RPBE//rev-vdW-DF2 run on ring opening of adsorbed cyclo[CCCHCHCH] to adsorbed CCHCHCHC on Si-terminated Mo3Si(110) (remark: not checked against measurements) finished: ΔE_rxn (species adsorbed separately) = 0.34 eV
rev-vdW-DF2 run on loss of one H atom from adsorbed CH2NC(CH3)NCH to the Al/Co-terminated CoAl(110) surface, leaving CHNC(CH3)NCH* and H* (remark: this method missed its lab check) finished: activation energy from the adsorbed reactant = 0.28 eV
rev-vdW-DF2 run on adsorbed layer of H atoms on Al-terminated NiAl(100), cell cross-section 1.0 nm^2 finished: work function at a coverage of 1.0 per nm² = 4.37 eV, layer-averaged Bader charge of the adsorbates at a surface density of 1.0 nm⁻² = -0.72 e, work function at a coverage of 4.0 per nm² = 4.86 eV, layer-averaged Bader charge of the adsorbates at a surface density of 4.0 nm⁻² = -0.71 e, work function at a coverage of 6.0 per nm² = 5.22 eV, layer-averaged Bader charge of the adsorbates at a surface density of 6.0 nm⁻² = -0.69 e
r2SCAN with HSE06 band edges run on o-HfO2 in Pca21, N_O, 4a site, nearest neighbours 3 Hf + 1 O, d_avg = 2.21 Å (remark: such peaks were too low in GaN; this method missed its lab check on levels) finished: photoluminescence peak energy for radiative recombination of a conduction-band electron with the defect in charge state 0 = 2.69 eV
LDA run on Ce-doped polar orthorhombic ZrO2 (Pca2₁) with Ce on 6.25% of cation sites, (001) thin film under -1% epitaxial strain, equal biaxial, one Zr30Ce2O64 SQS supercell, single-domain, Cartesian 1 along the longest lattice vector of the polar cell, 3 along +P with fluorite as the zero of polarization (remark: not checked against measurements) finished: d33,f along the film normal = -4.20 pm/V
r2SCAN+rVV10 run on wurtzite AlN with Mg on 16.7% of the cation sites and Ti on 16.7% of the cation sites, (0001) film at +1% biaxial strain, one quasi-random Al32Mg8Ti8N48 cell finished: ECN of N = 3.8, mean bond length around N = 1.923 angstrom
RPBE run on interstitial O at the (211) twin boundary in θ-CuAl2, one impurity atom per 0.74 nm² (remark: not checked against measurements) finished: Rice-Wang change in work of separation per solute atom, solute at its most stable site on either fracture surface (negative if embrittling) = -0.32 eV
harmonic transition-state theory on RPBE//rev-vdW-DF2 run on reaction MoO2(CH3C(O)CC(CH3)O)(acac)* → MoO2(acac)* + CH3C(O)CC(CH3)O* on Mo(110), acac: acetylacetonate (remark: close to its periodic image, so may depend on the cell's size; the barrier may be too low, as DFT didn't follow the whole path; the barrier may be far too high, as the path may not begin at the reactant's lowest pose) finished: log10 of the forward rate constant in s⁻¹ at 200 °C = 10.9, log10 of the forward rate constant in s⁻¹ at 300 °C = 11.4, log10 of the forward rate constant in s⁻¹ at 400 °C = 11.7
RPBE on rescaled rev-vdW-DF2 geometries run on Si in place of one Nb atom 0.7 Å below the Si-terminated NbSi2(10-12) surface (remark: the same calculation in rev-vdW-DF2 missed its lab check on pure metals; metastable, as a structure with a displaced host atom lies lower) finished: substitution energy of Si for Nb relative to bulk Si and bulk Nb = 2.50 eV, seg. energy (ref. like site at depth 4.1 Å, negative favors this site) = -1.46 eV
B3LYP-D4/C-PCM run on transition state 1 of the Si(NH2)2F-NHSiH3 + OH⁻ reaction in water (Si-N cleavage, silicon nitride cluster model), 3 further explicit waters, etchant at 1 mol/L, associative path; at this point: Si-O forms finished: internuclear distance of the scissile Si–N bond to the leaving group = 1.718 angstrom, imaginary frequency (absolute value) = 95 cm-1, internuclear distance of the nascent Si–O bond = 2.679 angstrom, angle between the forming bond and the leaving-group bond = 84 deg
r2SCAN+rVV10 run on C on S's site in free-standing monolayer WSSe (Janus 2H) finished: favored charge state with the Fermi energy at the gap centre = 0.00 e
transition-state theory on rev-vdW-DF2//r2SCAN+rVV10 run on a-SiO2 with an OH site density of 4.1 sites/nm², tetrakis(dimethylamido)hafnium adsorbed on a full inhibitor layer of 1,2,4-triazole (bound by triazole + OH* → C2H2N3* + H2O; 3.4 per nm²), less one molecule per cell,, simulation cell cross-section 1.45 nm² (remark: not checked against measurements; one patch of a glass that a learned potential made; the slab has a lower form; with estimated vibrations) finished: log10(k_des/s⁻¹) for molecular desorption at 150 °C = 12.1
r2SCAN+rVV10 run on one Cs atom on free-standing pristine monolayer 1H-MoSe2 (remark: not checked against measurements) finished: energy barrier for passing through the monolayer from the landing site = 10.75 eV
r²SCAN run on P42/nmc tetragonal ZrO2, Lu on 6.25% of cation sites, compensating O vacancies on 1.56% of O sites, epitaxially strained to the (111) plane of the polar phase at 0% biaxial strain, in its own lowest-energy orientation, single Zr30Lu2O63 SQS (remark: not checked against measurements) finished: theoretical band gap (counting any defect levels) = 4.43 eV
PBEsol run on vacancy-compensated Ba-doped ZrO2 (monoclinic, P21/c) with 3.12% Ba on cation sites and 1.56% vacancies on O sites, epitaxially strained to the (001) plane of the polar phase at +1% biaxial strain, in its own lowest-energy orientation, single Zr31BaO63 SQS (remark: not checked against measurements) finished: average clamped static dielectric constant = 21.9, static permittivity normal to the film at fixed strain, with its long axis along the film's normal and its twofold axis in the film's plane = 18.2, direction-averaged optical permittivity = 5.31, smallest principal component of the clamped static dielectric tensor = 17.8, middle principal static relative permittivity at fixed strain = 23.9, ε_max^S (static, largest principal value) = 24.0
r2SCAN+rVV10//rev-vdW-DF2 run on formation of Ru(CH3C(O)CHC(CH2)O)(acac)2* + OH* from Ru(acac)3* + O* over Ru(0001), acac: acetylacetonate (remark: this method puts whole depositions too far uphill; an adsorbed state has a lower form, perhaps behind a barrier; close to its periodic image, so may depend on the cell's size) finished: ΔE_rxn (species adsorbed separately) = -1.53 eV
DLPNO-CCSD(T)/CBS//B3LYP-D4 plus ωB97M-V/SMD solvation run on aqueous cleavage of the Si-O bond of Si(OH)3-OCH3 (a cluster model of deposited SiO2) by HF2⁻, 3 added explicit waters, c(etchant) = 1 mol/L, associative path instead of the lowest path located (remark: this method missed its lab check) finished: overall free-energy barrier ΔG‡ (25 °C, largest climb from the reactants or any earlier minimum) = 60.8 kJ/mol
HSE06 run on 4H-SiC in P63mc, interstitial Fe, 4H polytype, charge +2 finished: Fe–Si distance to the 3 nearest Si neighbors = 2.10 angstrom, k_stretch(Fe–Si) for the 3 nearest Si atoms = 13.5 eV/Å², Fe–C distance to the 3 nearest C neighbors = 2.11 angstrom, k_stretch(Fe–C) for the 3 nearest C atoms = 6.3 eV/Å², distance from Fe to each of its 4th through 6th closest C neighbors = 2.17 angstrom, Fe–C stretching force constant for the 4th to 6th nearest C atoms = 4.1 eV/Å²
optB88-vdW//rev-vdW-DF2 run on CH3CH(CH3)NCH2(ads) on Ni(111) (remark: the same calculation in rev-vdW-DF2 missed its lab check) finished: surface binding energy of the adsorbate, Eb (negative if bound) = -1.49 eV, ΔE_form with CH4, NH3 and H2 gases as the energy reference = 2.63 eV
PW6B95-D3(BJ)//ωB97X-D3(BJ) run on gas-phase reaction MoO2Br2 + Si(OH)(OSiH3)3 → MoO2(OSi(OSiH3)3)Br + HBr, second reactant: a molecular model of a lone silanol; surface modeled: silica (remark: not checked against measurements) finished: H(products) − H(reactants) at 298 K = 0.0 kJ/mol
HSE06 on r2SCAN geometries run on non-crystalline In–Ga–Zn oxide with [In]:[Ga]:[Zn] = 3:1:1, O atom (bonded to 3 In and 1 Zn; 3.82 Å from the defect) at an O vacancy (charge +2; the missing O was bonded to 3 In; nearest metals In at 2.2 Å, In at 2.2 Å, In at 2.7 Å, In at 3.4 Å and In at 3.6 Å) (remark: such values missed their lab check; a learned potential made the glass; includes a lasting rearrangement of the glass) finished: oxygen-17 quadrupolar coupling C_Q = 1.61 MHz
HSE06 run on C on S's site in free-standing monolayer MoSSe (Janus 2H) (remark: such sites, shapes and spins missed their lab check) finished: μ_spin, net, at charge +1 = 1 Bohr magnetons, d(C–Mo) to the nearest neighbour at q = +1 = 1.98 angstrom, net atomic charge of C from Bader analysis, charge state +1 = -0.91 e, μ_spin, net, at charge 0 = 0.0 Bohr magnetons, d(C–Mo) to the nearest neighbour at q = 0 = 2.01 angstrom, net atomic charge of C from Bader analysis, charge state 0 = -0.90 e
RPBE//rev-vdW-DF2 run on RhSi in Pnma, (111) surface, outer planes as cut: Rh/Si/Rh/Si at depths of 0.0/0.8/1.0/1.1 Å, axes: 5.6 × 3.1 × 6.4 Å (remark: not checked against measurements) finished: vacuum work function = 4.40 eV
r2SCAN+rVV10 run on PbZrO3 with the perovskite structure, SG R3c, σij = 0, pseudocubic a ≤ b ≤ c (remark: not checked against measurements; the cell is polar, so this may be a frozen ferroelectric's response) finished: P_ion (formal charges) = 42.4 μC/cm²